Within hybrid DFT (HSE06), a (100) slab of tetragonal CaFePN (P4/nmm, #129) (3.6 Å film) is found to have a net magnetization of 0.50 μB/atom.
monoclinic Ca2VO3 (C2/m, #12) was studied in PBEsol+DMFT, where its largest long-lived d-shell local moment in the paramagnetic state equals 2.912 Bohr magnetons and its maximum instantaneous local moment of a d shell equals 2.991 Bohr magnetons.
A Cr-for-Ti substitution (Cr_Ti) in cubic Laves phase TiCo2 (1 in 8) was studied in DFT (LDA), where its DOS near E_F (about ±0.4 eV) equals 1.550 states/eV per atom, its spin polarisation of the electronic states near the Fermi level equals -4.00 %, its total spin moment per cell equals 5.345 Bohr magnetons and its largest single-site spin moment (m_max) equals 2.505 Bohr magnetons.
Within PET-OMat-S (machine-learned potential), orthorhombic PuAl4 (Imma, #74) (remark: not the ground state) is found to have an E_f of -0.29 eV atom⁻¹. In the lab, it shows a formation enthalpy of -34.4 kcal/mol (298 K).
A (001) film of Ti3Zn2O (about 8 Å thick (on the ordered crystal's own axes), with Zr for the outermost Ti) was studied in DFT-PBEsol, where its average nearest-neighbor distance equals 2.178 angstrom, its thickness t measured between outermost atomic centres equals 8.001 angstrom and its shortest interatomic distance between a substituted site and the remainder of the film equals 2.010 angstrom.
monoclinic LaPtGe3 (P2/m, #10) was studied in DFT (r2SCAN) (remark: doubtful), where its DOS near E_F (about ±0.2 eV) equals 0.316 states/eV per atom.
tetragonal La2AsSe (P4/mmm, #123) was studied in r2SCAN+SOC, where its DOS near E_F (about ±0.2 eV) equals 0.380 states/eV per atom and its average Fermi velocity equals 6.691 10⁵ m/s.
Within DFT (LDA), a neutral Sb-on-Cu antisite defect (Sb_Cu) in tetragonal YCu2Sb2S2O4 (I4/mmm, #139) (44-atom cell) is found to have a DOS near E_F (about ±0.4 eV) of 0.214 states/eV per atom.
Within hybrid DFT (HSE06), Ba2Pt2Al3 (C2/m) is found to have an E_f of -0.85 eV atom⁻¹.
Within DFT (r2SCAN), a Ga-for-Si substitution (Ga_Si) in CsCl-type iron monosilicide (1 in 16) is found to have a substitutional energy of 0.50 eV.
Within EV93, Se substituting for O (next to 2 Ge and 1 Sn) in SnGeO4 (Cmmm) (1 in 16) is found to have a theoretical largest gap near E_F of 0.482 eV and a theoretical HOMO-LUMO gap of 0.482 eV.
An As-for-Te substitution (As_Te) (site 2 of 3) in trigonal HfPt3Se5Te3 (P3m1, #156) (1 in 9) was studied in PET-MAD-S 1.6 (machine-learned potential) (remark: doubtful: it includes the strain energy of another functional's geometry), where its substitutional energy equals 0.76 eV.
A (100) slab of tetragonal CaZrV2O8 (I-4m2, #119) (7.0 Å film) was studied in r2SCAN+D3(BJ)-ATM, where its E_vac − E_CBM equals 4.59 eV.
Within LAK, the neutral O self-interstitial (O_i) in cubic BeO (beryllium oxide) (Pm-3n, #223) (48-atom cell, O-rich) (remark: doubtful: it includes the strain energy of another functional's geometry) is found to have a ΔE_f of 1.92 eV.
A (11-20) slab of rhombohedral Mg2CdZn2Se5 (R3m, #160) (8.2 Å film) was studied in DFT (r2SCAN), where its E_vac − E_CBM equals 3.61 eV.
Within DFT (r2SCAN), a Co-for-Mn substitution (Co_Mn) in tetragonal MnGe2 (I4/mcm, #140) (1 in 8) (remark: doubtful: the cells may differ in a second way, such as a distortion that only some of them made, so their differences needn't come from the stated change) is found to have a DOS near E_F (about ±0.4 eV) of 0.387 states/eV per atom, a spin polarisation of the electronic states near the Fermi level of -12.97 %, a total spin moment per cell of 15.94 Bohr magnetons and a largest single-site spin moment (m_max) of 3.433 Bohr magnetons.